Calculated properties

| Compound | System | Method | Remark | Result |
|---|---|---|---|---|
| reaction Ru(EtCp)(dmpd)* → Ru(dmpd)* + (EtCp)* on Ru(0001) precovered with 1.3 (EtCp) per nm² | 1.59 nm² cell, dmpd: 2,4-dimethylpentadienyl | optB88-vdW//rev-vdW-DF2 | the same calculation in rev-vdW-DF2 missed its lab check on clean surfaces' barriers; any barrier to entering the layer is left out; DFT didn't follow the whole path; the saddle is mainly another motion than the bond's breaking | energy of the activated complex relative to the reactant in the gas phase -0.11 eV |
| MoCl4* → MoCl3* + Cl* on Mo(110) with 5.3 × 10¹⁴ Cl atoms/cm² present beforehand | lateral cell area: 1.12 nm² | optB88-vdW//rev-vdW-DF2 | the same calculation in rev-vdW-DF2 missed its lab check on clean surfaces' barriers; the layer rearranges into a higher form than its reference, and a lower one may exist; further bonds break past the saddle | energy of the activated complex relative to the reactant in the gas phase -3.45 eV; coverage-induced shift of the transition-state energy from its clean-surface value, both relative to the gas phase 2.02 eV |
| *SiH3N(C(CH3)(NCH3))(CH3) → *SiH2N(C(CH3)(NCH3))(CH3) + *H over Rh(111) | - | optB88-vdW//rev-vdW-DF2 | the same calculation in rev-vdW-DF2 missed its lab check; it probably has a faster way to split; only an estimate, as no saddle converged; a reactant or product has no intact minimum | energy of the activated complex relative to the reactant in the gas phase -0.65 eV |
| scission of surface-bound Zn(C2H5)2 into surface-bound Zn(C2H5) and C2H5 on Ir(111) predosed with Zn to 15.5 atoms/nm² | lateral cell area: 1.03 nm² | RPBE//rev-vdW-DF2 | - | energy of the activated complex relative to the reactant in the gas phase 0.81 eV; coverage-induced shift of the transition-state energy from its clean-surface value, both relative to the gas phase 0.82 eV |